{"formula": "β-Ge3N4", "sg": "P6_3/m", "case": "substitutional carbon on the nitrogen site (site 2 of 2), 1 in 16", "xc": "r2SCAN", "net spin moment of the cell [μB]": 1, "largest spin moment on one atom [μB]": 0.419}
{"formula": "Ti3Pt2Pd3Si8", "sg": "Pm", "case": "neutral missing platinum atom (11-fold site), 32-atom cell", "xc": "r2SCAN", "density of states within about 0.4 eV of the Fermi level [states/eV per atom]": 0.472}
{"formula": "InGaAl2S6", "sg": "Cm", "case": "(010) surface, 3.7 Å film", "xc": "PET-OMat-S+D3(BJ) (machine-learned potential)", "surface energy [J/m²]": 0.6}
{"formula": "InAl3N4", "sg": "Cm", "xc": "HSE06@PBE", "calculated band gap [eV]": 3.5}
{"formula": "C54 TiGe2 (100) surface", "case": "4.9 Å film", "xc": "r2SCAN", "work function [eV]": 4.7}
{"formula": "rock salt InN (110) surface", "case": "6.7 Å film", "xc": "PBE", "surface energy [J/m²]": 1.4}
{"formula": "GdSc2InO6", "sg": "P-3m1", "xc": "B3LYP", "largest spin moment on one atom [μB]": 6.793}
{"formula": "AlAs", "case": "film, in (110) orientation,, about 12 Å thick", "xc": "PBE", "ionization potential [eV]": 5.3}
{"formula": "Ge2BiSbTe5 (010) surface", "sg": "Cm", "case": "9.1 Å film", "xc": "HSE06", "remark": "doubtful: the cell's symmetry or starting geometry may have kept it from a lower structure", "electron affinity [eV]": 4.5}
{"formula": "NbZrCN", "sg": "P4/mmm", "case": "(110) surface, 9.0 Å film", "xc": "r2SCAN", "work function [eV]": 2.9}
{"formula": "W2S3Se", "sg": "P3m1", "case": "neutral copper in an interstitial position, under +1% of biaxial strain in the (0001) plane, 24-atom cell, from the pure elements", "xc": "PBE+rVV10L", "remark": "doubtful: it includes the strain energy of another functional's geometry", "formation energy [eV]": 2.1}
{"formula": "LiNbO3", "sg": "C2/c", "expt.": "LiNbO3 (R3c): formation enthalpy -1338 kJ/mol", "xc": "PBEsol", "formation energy [eV per atom]": -2.6}
{"formula": "cuprite (Cu2O)", "case": "(111) slab, 4.9 Å film", "xc": "PBEsol", "surface energy [J/m²]": 0.9}
{"formula": "MgZnTe2", "sg": "Cm", "xc": "PBEsol", "highest zone-centre vibration of the computed cell [cm⁻¹]": 265.4}
{"formula": "AuCuSn2 (10-10) surface", "sg": "P-3m1", "case": "3.7 Å film", "xc": "PBEsol", "remark": "doubtful", "density of states within about 0.2 eV of the Fermi level [states/eV per atom]": 0.541}
{"formula": "BN", "case": "Ge substituting for B in a sheet, 1 in 16", "xc": "r2SCAN", "substitution energy [eV]": 4.9}